Calculations on orthorhombic Sr7SnN6 in No. 60 with r²SCAN yield a mean Bader charge (Sr) of 1.39 e, a mean Bader charge (Sn) of 1.66 e and a mean Bader charge (N) of -1.90 e.
Calculations on monoclinic La6Ag2N in No. 14 with r²SCAN yield a mean Bader charge (La) of 0.93 e, a mean Bader charge (Ag) of -1.76 e and a mean Bader charge (N) of -1.82 e.
With r²SCAN+rVV10, we obtain for monoclinic Ag3Cl8 in No. 12 a mean Bader charge (Ag) of 0.83 e and a mean Bader charge (Cl) of -0.31 e.
With r²SCAN, we obtain for orthorhombic KTa3O6(TeO3)2 in No. 57 a mean Bader charge (K) of 0.90 e, a mean Bader charge (Ta) of 3.06 e, a mean Bader charge (Te) of 2.44 e and a mean Bader charge (O) of -1.25 e.
With r²SCAN+rVV10, we obtain for rhombohedral NaLiSn2Br6 in No. 146 a mean Bader charge (Na) of 0.87 e, a mean Bader charge (Li) of 0.91 e, a mean Bader charge (Sn) of 1.20 e and a mean Bader charge (Br) of -0.70 e.
With r²SCAN, we obtain for CsAlF4 in I4/mcm a mean Bader charge (Cs) of 0.93 e, a mean Bader charge (Al) of 2.64 e and a mean Bader charge (F) of -0.89 e.
Calculations on cubic Pb2NdAl3O8 in No. 224 with r²SCAN yield a mean Bader charge (Pb) of 1.35 e, a mean Bader charge (Nd) of 2.26 e, a mean Bader charge (Al) of 2.57 e and a mean Bader charge (O) of -1.58 e.
Calculations on CaNiO(AsO4) in P212121 with r²SCAN+U yield a mean Bader charge (Ca) of 1.65 e, a mean Bader charge (Ni) of 1.51 e, a mean Bader charge (As) of 2.80 e and a mean Bader charge (O) of -1.19 e.